DFT results

PBEsol+DMFT run on BeHgMnSe3 (Imm2) (remark: not the ground state) finished: max. long-lived d moment (PM state) = 4.806 Bohr magnetons, max. instantaneous d moment = 4.826 Bohr magnetons
PBEsol+DMFT run on La2CrMoO8 (C2) finished: max. long-lived d moment (PM state) = 1.842 Bohr magnetons, max. instantaneous d moment = 2.237 Bohr magnetons
PBEsol+DMFT run on C54 Al₂Ru, uniaxial strain ε = -1.5% along [010] finished: max. long-lived d moment (PM state) = 0.012 Bohr magnetons, max. instantaneous d moment = 1.395 Bohr magnetons
PBEsol+DMFT run on V₆C₃N (No. 146), at the lattice parameters of Ta₆C₃N finished: max. long-lived d moment (PM state) = 0.347 Bohr magnetons, max. instantaneous d moment = 1.903 Bohr magnetons, quasiparticle mass renormalization = 1.457
PBEsol+DMFT run on Ni₂Pt₂W (No. 12) finished: max. long-lived d moment (PM state) = 0.098 Bohr magnetons, max. instantaneous d moment = 1.035 Bohr magnetons, quasiparticle mass renormalization = 1.239
PBEsol+DMFT run on GaCo₃Mg₂ (No. 166), -2% biaxial strain parallel to (0001) finished: max. long-lived d moment (PM state) = 0.676 Bohr magnetons, max. instantaneous d moment = 1.489 Bohr magnetons, quasiparticle mass renormalization = 2.374
PBEsol+DMFT run on NiScMg (No. 107) finished: max. long-lived d moment (PM state) = 0.047 Bohr magnetons, max. instantaneous d moment = 0.960 Bohr magnetons, quasiparticle mass renormalization = 1.099
PBEsol+DMFT run on zinc-blende manganese mononitride finished: max. long-lived d moment (PM state) = 1.372 Bohr magnetons, max. instantaneous d moment = 2.362 Bohr magnetons, quasiparticle mass renormalization = 3.025